compound & case & functional & remark & initial-state O 1s binding-energy shift (relative to its element's mean in the defect-free film) [eV] & initial-state O 1s binding-energy shift (relative to the same atom without the defect) [eV] \\
\hline
amorphous InZnO_x (In/Zn = 1/2) & O atom (bonded to 1 In and 3 Zn; 3.14 Å from the defect) at an O vacancy holding one H (charge +1; as H on metal; the missing O was bonded to 5 Zn; nearest metals Zn at 1.9 Å, Zn at 2.0 Å, Zn at 2.1 Å, Zn at 2.4 Å and Zn at 2.5 Å) & r2SCAN meta-GGA & not checked against measurements; a learned potential made the glass; without the cell's charged background, about 0.2 eV higher per unit of positive charge; with the core hole its sign may differ & -0.37 & -0.29 \\
a-InGaZnO (In:Ga:Zn = 1:1:4) & O atom (bonded to 4 Zn; 3.35 Å from the defect) at interstitial H (charge +1; as a hydroxyl; nearest metals Zn at 2.4 Å, Zn at 2.4 Å, Zn at 2.5 Å, Zn at 2.7 Å and In at 2.7 Å) & r2SCAN meta-GGA & not checked against measurements; a learned potential made the glass; without the cell's charged background, about 0.2 eV higher per unit of positive charge; with the core hole its sign may differ & -0.13 & -0.33 \\
amorphous In-Ga-Zn oxide (In:Ga:Zn = 1:1:2) & O atom (bonded to 1 In and 3 Zn; 3.10 Å from the defect) at an O vacancy (charge +2; the missing O was bonded to 2 In and 2 Zn; nearest metals Zn at 2.3 Å, In at 2.3 Å, In at 2.4 Å, Zn at 2.9 Å and Zn at 3.2 Å) & r2SCAN meta-GGA & not checked against measurements; a learned potential made the glass; includes a lasting rearrangement of the glass; without the cell's charged background, about 0.2 eV higher per unit of positive charge; with the core hole its sign may differ & 0.10 & 0.24 \\
amorphous Ga$_2$O$_3$ & O atom (bonded to 3 Ga; 2.85 Å from the defect) at interstitial H (charge -1; as a hydroxyl; nearest metals Ga at 2.4 Å, Ga at 2.6 Å, Ga at 2.6 Å, Ga at 2.7 Å and Ga at 2.8 Å) & r2SCAN meta-GGA & not checked against measurements; a learned potential made the glass; metals trap two of the electrons; includes a lasting rearrangement of the glass; without the cell's charged background, about 0.2 eV higher per unit of positive charge; with the core hole its sign may differ & -0.93 & 0.02 \\
amorphous InGaO_x (In/Ga = 2/1) & O atom (bonded to 1 In and 2 Ga; to 2 In and 2 Ga without the defect; 2.83 Å from the defect) at an O vacancy (charge +2; the missing O was bonded to 2 In and 1 Ga; nearest metals Ga at 2.6 Å, In at 2.6 Å, In at 2.8 Å, In at 3.2 Å and In at 3.4 Å) & r2SCAN meta-GGA & not checked against measurements; a learned potential made the glass; includes a lasting rearrangement of the glass; without the cell's charged background, about 0.2 eV higher per unit of positive charge; with the core hole its sign may differ & -0.03 & -0.01 \\
amorphous GaZnO_x (Ga/Zn = 2/1) & O atom (bonded to 2 Ga and 1 Zn; 2.98 Å from the defect) at an O vacancy holding one H (charge +1; as H on metal; the missing O was bonded to 3 Ga; nearest metals Ga at 1.6 Å, Ga at 2.2 Å, Ga at 2.7 Å, Zn at 3.2 Å and Ga at 3.5 Å) & r2SCAN meta-GGA & not checked against measurements; a learned potential made the glass; without the cell's charged background, about 0.2 eV higher per unit of positive charge; with the core hole its sign may differ & -0.07 & 0.07 \\
amorphous InGaO_x (In/Ga = 1/1) & O atom (bonded to 2 In and 1 Ga; 3.15 Å from the defect) at an O vacancy holding one H (charge -1; as H on metal; the missing O was bonded to 3 In and 1 Ga; nearest metals Ga at 1.5 Å, In at 2.4 Å, In at 2.4 Å, In at 2.5 Å and Ga at 3.6 Å) & r2SCAN meta-GGA & not checked against measurements; a learned potential made the glass; it may ionize in a larger cell; metals trap two of the electrons, and in HSE06 such forms are almost never as stable as charge +1; without the cell's charged background, about 0.2 eV higher per unit of positive charge; with the core hole its sign may differ & 0.03 & 0.00 \\
amorphous Ga-Zn oxide (Ga:Zn = 5:1) & O atom (neighbours Ga at 1.83 Å (which has 4 O), Ga at 1.89 Å (5 O), Ga at 1.93 Å (3 O); 3.0 Å from the defect) at an O vacancy (charge 0; the missing O was bonded to 3 Ga; nearest metals Ga at 1.5 Å, Ga at 1.6 Å, Ga at 2.3 Å, Ga at 3.4 Å and Ga at 3.4 Å) & r2SCAN meta-GGA & not checked against measurements; a learned potential made the glass; with the core hole its sign may differ & -0.09 & -0.46 \\